compound; space group; functional; remark; E_form [eV atom⁻¹]; observed
YInN2; P4/mmm; vdW-DF-cx; doubtful: it includes the strain energy of another functional's geometry; -1.07; -
α-TiCl₃; #148; MACE-MPA-0 (machine-learned potential); doubtful: it includes the strain energy of another functional's geometry; -1.72; formation enthalpy = -172.5 kcal/mol (BiI3 type, 298 K)
Ag₃CuSO; #160; MACE-MPA-0 (machine-learned potential); -; -0.20; -
NbZr₂CN₂; #44; r2SCAN+rVV10; doubtful: it includes the strain energy of another functional's geometry; -1.52; -